First-principles data

1. SnHfO3 (space group I4/m): PBEsol directionally averaged hole effective mass (harmonic mean) 1.054 mₑ
2. LaLuY2O6 (space group Pm), -1% uniaxial strain along [010]: PBEsol (remark: doubtful) directionally averaged hole effective mass (harmonic mean) 1.079 mₑ
3. YIn2N3 (space group C2/c), -1.5% biaxial strain in the (001) plane: PBEsol (remark: doubtful) directionally averaged hole effective mass (harmonic mean) 0.614 mₑ
4. lanthanum scandium oxide (LaScO$_{3}$) (space group #156), at 2 GPa: PBE directionally averaged hole effective mass (harmonic mean) 1.974 mₑ
5. ordered Hf$_{0.4}$Zr$_{0.6}$O$_{2}$ (space group #12): PBE (remark: doubtful) directionally averaged hole effective mass (harmonic mean) 0.718 mₑ
6. ordered GaTe$_{0.25}$Se$_{0.75}$ (space group #156), +1.5% shear strain between [1-100] and [0001]: PBE+D3(BJ) directionally averaged hole effective mass (harmonic mean) 0.150 mₑ, strain-induced change in total energy 0.189 meV atom⁻¹, tangential stress 0.149 GPa
7. ordered In$_{0.6}$Ga$_{0.4}$P (space group #119): LDA directionally averaged hole effective mass (harmonic mean) 0.164 mₑ
8. bismuth scandium aluminum oxide (Bi$_{2}$ScAlO$_{6}$) (space group #123): revPBE directionally averaged hole effective mass (harmonic mean) 1.571 mₑ
9. CsLi3S2 (space group P-3m1), +2% biaxial strain in the (0001) plane, other dimensions held: r2SCAN+SOC directionally averaged hole effective mass (harmonic mean) 3.016 mₑ
10. scandium gallium oxide (ScGaO$_{3}$) (space group #155): revPBE (remark: doubtful) directionally averaged hole effective mass (harmonic mean) 1.440 mₑ
11. sodium strontium arsenide (Na$_{5}$Sr$_{2}$As$_{3}$) (space group #139): PBEsol (remark: doubtful: the gap is so narrow that the bands may be inverted) directionally averaged hole effective mass (harmonic mean) 0.725 mₑ
12. silver gold fluoride (AgAuF$_{4}$) (space group #140), on the lattice of NaAuF4: PBE directionally averaged hole effective mass (harmonic mean) 3.180 mₑ